Calculated properties

PBE predicts that BaCaF4 (P4/mmm) has a volumetric mass density of 4.121 g/cc, a mean nearest-neighbour (NN) spacing of 2.495 Å, a lattice constant a of 4.126 Å, a unit-cell parameter c of 5.997 Å and a ⟨d⟩ from the Ca site to its 8 NNs of 2.466 Å.